DFT results

r²SCAN+rVV10 run on rock-salt LuBi in Fm-3m finished: crystal density = 10.87 g cm⁻³, decomposition energy ΔEd (compound minus competing phases) = -300 meV/atom, cohesion energy = 4.50 eV/atom, DOS at the Fermi level = 0.11 per eV per atom